First-principles data

crystal & space group & method & remark & DFT-RPBE transition state energy for dissociative chemisorption of O$_{2}$ [eV] \\
\hline
Cu$_{3}$AsTe$_{3}$Se(0001) surface & R3m & RPBE & on the Cu3As side of (0001), next to As and Cu, at a higher saddle than the lowest, with the bond at 1.80 Å & 0.64 \\